Calculated properties

HSE06 run on fluorite CaF2, interstitial Ta atom (remark: this charge state isn't settled) finished: d_NN(Ta–F) at q = -1 = 2.13 angstrom
HSE06 run on rutile MgF2 (P42/mnm), Mg-site Ta finished: d_NN(Ta–F) at q = +3 = 1.92 angstrom, Ta dopant offset from the lattice site at q = +3 = 0.50 angstrom, d_NN(Ta–F) at q = +2 = 1.93 angstrom, Ta dopant offset from the lattice site at q = +2 = 0.00 angstrom, d_NN(Ta–F) at q = +1 = 2.04 angstrom, Ta dopant offset from the lattice site at q = +1 = 0.01 angstrom